Calculated properties

We ran r2SCAN+rVV10 on S-adsorbed Ge(100) (θ = 0.8 S/nm², clean starting surface: p(2×2), buckled dimers) (surface unit cell of 1.28 nm²) (remark: from a provisional projection) and found that its baseline mean ICOHP per surviving Ge–Ge back bond, prior to modification, surface Ge that goes on to bond 1 added S is -4.86 eV and its mean ICOHP per intact Ge–Ge back bond in the modified surface, surface Ge carrying 1 added S is -4.84 eV.